Simulation summary

formula  symmetry  system  theory  remark  result  lab value
tetragonal SrMg₄Y₃ intermetallic  P4/mmm  cadmium on the magnesium site (Cd_Mg), sublattice concentration 1/16  MS0  doubtful: it includes the strain energy of another functional's geometry  substitution energy -0.70 eV  -
monoclinic titanium chromium nitride (Ti₅CrN₆)  C2/m  (010) facet, 8.9 Å thin film  r²SCAN  not the ground state  theoretical bandgap 0.00 eV  -
LaNi2Ga  P63/mmc  (10-10) surface, 7.2 Å film  r2SCAN+rVV10  doubtful: it includes the strain energy of another functional's geometry  surface energy 1.84 J/m²  -
cubic gadolinium copper antimonide (Gd₃Cu₃Sb₄)  I4̄3d  tin on the antimony site (Sn_Sb), sublattice concentration 1/16  GGA-PBEsol  doubtful  total spin moment per cell 83.25 μB; largest on-site spin moment 6.943 μB  -
trigonal Hg₂Cd₄SeTe₅  P3m1  -  r2SCANh  -  theoretical largest Eg near the Fermi energy 0.800 eV; theoretical HOMO-LUMO gap 0.800 eV  -
trigonal indium manganese gallium fluoride (InMnGaF₆)  P312  -  r2SCAN+rVV10  -  net magnetic moment μ 0.56 μB/atom  -
Hf₂Ni₂Ga intermetallic  -  (101) surface slab, approximately 12 Å thick, indexed in the ordered unit cell, with Pt on the outermost Ni sites  r²SCAN  -  density of states within about 0.2 eV of the Fermi energy 0.661 states/eV per atom  -
gadolinium copper oxide (GdCuO₂)  -  (112̄0) surface slab, around 7 Å in thickness, indices relative to the ordered structure's axes  HISS  -  net magnetic moment μ 1.75 μB/atom  -
tetragonal scandium iron germanide (ScFeGe)  P4/nmm  platinum on the iron site (Pt_Fe), sublattice concentration 1/8  r²SCAN  doubtful  substitution energy -0.92 eV  -
monoclinic Cd₃MgS₂Te₂  Cm  -  GGA-PBEsol  doubtful  static εr 10.4  -
MgBeZn2Te4  P3m1  (11-20) surface, 8.5 Å film  HSE06  -  nearest-neighbor distance averaged over all atoms 2.552 Å; distance between the top and bottom atomic planes of the slab 7.359 Å; shortest interatomic distance d_min 2.362 Å  -
thortveitite-type In₂Si₂O₇  -  tungsten on the indium site (W_In), sublattice concentration 1/6  LDA  -  total spin moment per cell 2.926 μB  -
tetragonal Ru₂SrGeAs  I4mm  (100) facet, 6.3 Å thin film  r2SCAN+rVV10  -  theoretical bandgap 0.00 eV  -
rhombohedral FeBiO₃  -  -  optB86b-vdW  -  largest on-site spin moment 3.628 μB  ordered moment 3.7 μB (perovskite, for Fe, neutron diffraction)
Pb2HfTiO6  Cm  neutral O vacancy (site 2 of 4), 30-atom cell, from the pure elements  r2SCAN+rVV10  -  formation energy 5.60 eV  -
RhPdBi4  P4/mmm  (101) surface, 3.9 Å film  r²SCAN  doubtful: the k-mesh, or the interpolation on it, may be too coarse  density of states within about 0.2 eV of the Fermi energy 0.523 states/eV per atom  -
orthorhombic Ni₃MnTe₂Se₂  Cmm2  -  MACE-MPA-0 (machine-learned potential)  -  formation enthalpy -0.26 eV per atom  -
tetragonal lanthanum chromium iridium phosphide (La₂CrIr₃P₄)  P4̄m2  neutral vacancy on the lanthanum sublattice (V_La), 30-atom supercell, referenced to the pure elements  GGA-PBEsol  not the ground state  formation energy 4.86 eV  -
rhombohedral MoGeO₂  R3̄m  (112̄0) facet, 8.4 Å thin film  GGA-PBEsol  -  density of states within about 0.2 eV of the Fermi energy 0.349 states/eV per atom  -
cesium silver bromide (CsAgBr₂)  -  (100) surface slab, approximately 10 Å thick  HSEsol  -  valence band maximum below the vacuum level 6.17 eV  -
K2HOCl  P21/m  (100) surface, 12.1 Å film  r2SCAN+D3(BJ)  -  theoretical bandgap 4.16 eV  -
monoclinic Ta₆Nb₅ intermetallic  C2/m  (001) facet, 18.5 Å thin film  r²SCAN  -  electron work function 3.85 eV  -
RuS  -  neutral Ru vacancy in a sheet, 36-atom cell, Ru-rich  r2SCAN+SOC  -  formation energy 0.79 eV  -
tetragonal AlZnIr₂Mn₂Ti₂  P4̄m2  neutral vacancy on the aluminum sublattice (V_Al), 32-atom supercell, referenced to the pure elements  r²SCAN  doubtful  formation energy 2.53 eV  -
CoNi4  I4/m  (001) surface, 6.9 Å film  HSE06  doubtful: the cells may be in different spin or electronic states, so their differences needn't come from the stated change  net magnetic moment μ 1.10 μB/atom  -
tetragonal tantalum sulfide (Ta₂S)  P4/nmm  -  r2SCAN+D3(BJ)  -  formation enthalpy -0.74 eV per atom  -
rhombohedral ZnSnGe₂O₆  R3  neutral vacancy on the oxygen sublattice (V_O) (2-fold site), 40-atom supercell  HSE06  -  density of states within about 0.4 eV of the Fermi energy 0.000 states/eV per atom  -
tetragonal Hf₂WGa₂ intermetallic  P4/mbm  (100) facet, 10.3 Å thin film  GGA-PBEsol  -  density of states within about 0.2 eV of the Fermi energy 0.915 states/eV per atom  -
monoclinic lanthanum yttrium arsenide (La₅YAs₆)  C2/m  (010) facet, 19.3 Å thin film  r²SCAN  -  electron work function 3.29 eV  -
orthorhombic Hf₂Zr₂Al₃ intermetallic  Cmmm  -  HSEsol  -  density of states within about 0.4 eV of the Fermi energy 0.393 states/eV per atom  -
TiNbC  R3m  -  revTPSS  -  density of states within about 0.4 eV of the Fermi energy 0.730 states/eV per atom  -
TmPd2Sn  Fm-3m  Sb substituting for Sn, 1 in 8  GGA-PBEsol  -  substitution energy 0.04 eV  -